Calculated properties

With DFT (LDA), we obtain for InIr(100) in C2/m (12.0 Å thin film) (remark: doubtful: it includes the strain energy of another functional's geometry) a surface energy γ of 2.0 J m-2. With hybrid DFT (HSE06), we obtain for the (010) surface of PtNi2 in C2/m (7.3 Å film) a theoretical bandgap of 0.0 eV. Calculations on the (010) surface of V2Mo13 in P-1 (12.7 Å film) with hybrid DFT (HSE06) yield a near-Fermi-level density of states (DOS, window half-width ≈ 0.2 eV) of 0.534 states/eV per atom. Calculations on a Se-on-O substitution (Se_O) (site 4 of 4) in Cu2O10P2U in C2/m (1 of 20 replaced) with DFT (PBEsol) yield a cell length a of 14.31 Å, a lattice constant b of 5.859 Å, a c-axis length of 5.041 Å, a mean dopant–nearest-neighbour distance of 2.145 Å and a ΔV_atom/V_atom of 3.456 %.